DFT results

* rhombohedral Al1 O3 V1 (R32, #155), +1.5% equibiaxial strain in (0001): GGA-PBEsol total magnetic moment per atom 0.40 μB/atom
* rhombohedral Cr3 N4 Zr1 (R-3m, #166): GGA-PBE (remark: doubtful) total magnetic moment per atom 0.97 μB/atom